First-principles data

orthorhombic AcIr2Ga4 (Pnma, no. 62)
functional: r2SCAN meta-GGA
theoretical density: 11.08 g/cm^3
energy above the lowest-energy combination of other phases: 4 meV per atom
cohesive energy (E_coh): 4.83 eV atom⁻¹
electronic DOS g(E_F): 0.41 per eV per atom

tetragonal Th2Ge (I4/mcm, no. 140)
functional: r2SCAN+rVV10
magnetic moment per atom: 0.00 μB/atom

monoclinic HfSn3O8 (P2, no. 3)
functional: r2SCAN meta-GGA
K_0: 198 GPa

wurtzite-stannite Cu2MgSiS4, C interstitial
functional: r2SCAN, against HSE06's band edges
donor ionization energy: 2.64 eV
defect acceptor level above the valence band edge: 1.80 eV
depth ΔE of the deepest defect level from the closer of E_c and E_v: 1.26 eV

(101)-oriented orthorhombic NbReSi surface (Ima2, no. 46)
functional: r2SCAN meta-GGA
surface energy per unit area: 2.26 J m-2

Ga7Al24AsN32 (Cm), (010) surface
functional: r2SCAN meta-GGA
surface energy per unit area: 2.02 J m-2

tetragonal SrAu2Zn9 (I41/amd, no. 141)
functional: r2SCAN meta-GGA
formation energy per atom: -0.29 eV atom⁻¹

monoclinic CuMn6(P3O10)(P2O7)2 (P21/m, no. 11)
functional: r2SCAN+U
formation energy per atom: -2.37 eV atom⁻¹

orthorhombic Th3Al4 (Immm, no. 71)
functional: r2SCAN+rVV10
remark: the magnetic order is undecided
magnetic moment per atom: 0.16 μB/atom

BaCu6As2 (P4/mmm), (001) surface
functional: r2SCAN meta-GGA
workfunction: 1.35 eV

cubic Li2PtIn (F-43m, no. 216)
functional: r2SCAN meta-GGA
formation energy per atom: -0.63 eV atom⁻¹

orthorhombic TaWB (Cmcm, no. 63)
functional: r2SCAN meta-GGA
volume: 12.8 Å³/atom